DFT results

## ordered Ba0.75Ca0.25Te (P4/mmm, No. 123)
r²SCAN+D3(BJ) results
remark: doubtful: it includes the strain energy of another functional's geometry
formation energy: -2.03 eV/atom

## Fr6H2BrCl3 (Cm, No. 8), (100)-plane biaxial strain: +1.5%
r²SCAN results
longest distance from Cl to its first shell of neighbours: 3.603 Å
strain normal to the (100) plane: -1.715 %

## V2TaC2 (R-3m, No. 166)
MACE-MPA-0 (machine-learned potential) results
remark: without LO-TO splitting
highest zone-center phonon: 529 cm-1

## Ta3Nb2W (Cmmm)
LDA results
remark: doubtful: it includes the strain energy of another functional's geometry
formation energy: -0.02 eV/atom